Calculated properties

Compound; Functional; Ge-Ge distance to the leaving ligand in the reactant [Å]; Summed Wiberg-Mayer bond order to the departing ligand; Relaxed force constant of the breaking bond [N/m]; Bader charge of the leaving ligand in the reactant [e]; Electronic dissociation energy to frozen fragments [kJ/mol]
gas-phase reaction GeMe3(GeH3) → GeMe3 + GeH3; PBE0-D3(BJ); 2.417; 0.94; 151; -0.11; 302